* CH2C(O)CC(C)O(ads) → CH2C(C)O(ads) + CCO(ads) on Mo(110): rev-vdW-DF2 C–C distance at the transition state (breaking bond) 1.93 Å, transition-state imaginary-mode wavenumber with immobile slab atoms, sign dropped 402 cm-1, net Bader charge of the adsorbate at the transition state -2.42 e, ZPE(TS) − ZPE(reactant state) -0.03 eV
* reaction CCHCH2CC* + O* → CCHCHCC* + OH* on the Ru(0001) surface: RPBE//rev-vdW-DF2 (remark: not checked against measurements) ΔE_rxn (species adsorbed separately) 0.61 eV
* Ni3Si (Pm-3m), oxygen in an interstitial position (O_i), most stable site, O next to 1 Si and 3 Ni: r2SCAN meta-GGA nearest O–Si separation 1.65 Å, nearest O–Ni separation 1.82 Å, distance from O to the nearest ideal Si lattice site 1.37 Å
* amorphous In-Ga-O with In:Ga = 1:1, Ga atom (bonded to 4 O at 1.85 to 1.88 Å), defect-free, quenched sample 3: LAK on r2SCAN geometries (remark: such values missed their lab check; a learned potential made the glass) ⁷¹Ga quadrupolar coupling constant C_Q 11.3 MHz